Simulation summary

Calculations on Pd2CuGa (P4/mmm) (-1.6% biaxial strain in the (001) plane) with DFT-HSE06 yield a theoretical electronic band gap of 0.00 eV.